[DFT-r2SCAN] a-InGaZnO4 cooled at a rate of 270 × 10¹² K/s, O atom (bonded to 1 In, 1 Ga and 1 Zn; 2.76 Å from the defect) at interstitial H (charge -1; as a hydroxyl; nearest metals Zn at 2.4 Å, Zn at 2.4 Å, In at 2.5 Å, Ga at 2.6 Å and In at 2.6 Å) (remark: such values missed their lab check; a learned potential made the glass; metals trap two of the electrons, and in HSE06 such forms are almost never as stable as charge +1): ¹⁷O quadrupole coupling C_Q (eQV_zz/h) = 4.88 MHz, asymmetry parameter η of the electric field gradient tensor = 0.55